First-principles data

## cubic SrCaPdAg [F-43m]
DFT-r2SCAN results
volume-specific absorption cross-section σ_abs/V of a small sphere in H₂O (400–700 nm): 35 μm²/μm³
volume-specific absorption cross-section σ_abs/V of a small sphere in H₂O (700–1350 nm): 7.2 μm²/μm³

## monoclinic Ba2Pd6SnSb [C2/m]
DFT-r2SCAN results
worst-axis ρ0λ: 44.8 ×10⁻¹⁶ Ω m²

## orthorhombic CsErZnTe3 [Cmcm]
r2SCAN+rVV10 results
compression modulus: 24 GPa

## rhombohedral Ca2Cu5Zn12 [R-3m]
DFT-r2SCAN results
colour parameter L*: 88
a* (CIELAB colour): 2
CIE b*: 11
chroma C*: 11

## HfTaMo [I4mm]
DFT-r2SCAN results
electron occupation of the 5d subshell per hafnium atom: 3.0
mean energy of the filled hafnium 5d states measured from the Fermi level: -1.76 eV
electron occupation of the 5d subshell per tantalum atom: 3.9
mean energy of the filled tantalum 5d states measured from the Fermi level: -1.84 eV
electron occupation of the 4d subshell per molybdenum atom: 5.4
mean energy of the filled molybdenum 4d states measured from the Fermi level: -1.89 eV

## Sr4Pt [Cmce]
r2SCAN+rVV10 results
worst-axis ρ0λ: 54.5 ×10⁻¹⁶ Ω m²

## triclinic Mg3V5O4(BO3)4 [P1]
r2SCAN+U results
electron effective mass for density of states calculations: 23 m_e
CB effective density of states at room temperature: 2.8e+21 per cm³
CB1–CB2 separation within the CBM spin channel: 0.02 eV
mdh*: 20 m_e
valence band effective density of states Nv at room temperature: 2.3e+21 per cm³
E(VB) − E(VB−1) in the spin channel of the valence-band maximum: 0.25 eV

## monoclinic C15H7NO3 [P21]
DFT-r2SCAN results
r2SCAN band gap without spin-orbit coupling: 1.60 eV